Computed values

formula, space group, functional, result
La2PdAgAs2O2, P-4m2, r2SCAN meta-GGA, volume-normalized absorption cross section of a small nanosphere in water (400–700 nm) 7.7 μm²/μm³; volume-normalized absorption cross section of a small nanosphere in water (700–1350 nm) 16 μm²/μm³
GaCrF5, C2/c, HSE06 hybrid DFT, calculated energy band gap 3.6 eV
Ba3CuU2S9, Cm, r²SCAN+rVV10, n-type DOS effective mass 5.8 m_e; effective conduction band density of states (300 K) 3.5e+20 cm^-3; gap to the next-higher conduction band in the same spin channel 0.74 eV; separation between the spin-up and spin-down conduction band minima 0.77 eV; effective hole mass for density of states calculations 12 m_e; VB effective density of states at room temperature 1e+21 cm^-3
PS, P2_1/c, r²SCAN+rVV10, single-crystal elastic constant C44 6.2 GPa; single-crystal elastic constant C55 4.1 GPa; single-crystal elastic constant C66 3.8 GPa; single-crystal elastic constant C15 1.1 GPa; single-crystal elastic constant C25 0.1 GPa; single-crystal elastic constant C35 -0.8 GPa
Na2CeNpCl8, P-1, r²SCAN+U, net magnetization 0.16 T
Nd2Al3Ge4, Cmce, r2SCAN meta-GGA, R at λ = 450 nm 61 %; R at λ = 550 nm 62 %; R at λ = 633 nm 62 %; R at λ = 650 nm 62 %
PdGa12Al6, R-3, r2SCAN meta-GGA, R at λ = 450 nm 77 %; R at λ = 550 nm 79 %; R at λ = 633 nm 79 %; R at λ = 650 nm 79 %
BaSrMg2Bi4, I4mm, r²SCAN+rVV10, distance between the nearest magnesium and bismuth atoms 2.95 Å; nearest-neighbour Bi–Bi distance 3.28 Å; distance between the nearest strontium and bismuth atoms 3.51 Å; distance between the nearest barium and bismuth atoms 3.64 Å